Simulation summary

DFT (r2SCAN) gives Al12 La4 Pd1 [Im$\bar{3}$m, cubic] a field gradient Vzz (La) of 5.21 ×10²¹ V/m², a field gradient's asymmetry (La) of 0.00, a quadrupole coupling size (La) of 26.0 MHz, a highest NQR line (La) of 5.56 MHz and a field gradient Vzz (Pd) of 0.00 ×10²¹ V/m². DFT (r2SCAN) gives As1 Au7 [Fm$\bar{3}$m, cubic] an interband ε2 (3 eV) of 9.1 and an interband ε2 (5 eV) of 5.3.